Compound & Symmetry & Case & Theory & Theoretical bandgap energy [eV] \\
\hline
Hf3Zn2Pb & P4/mmm & - & DFT (PBEsol) & 0.00 \\
Ca2O2Cl3 & C2/m & (010) surface, 10.0 Å film & HSE06 hybrid DFT & 0.00 \\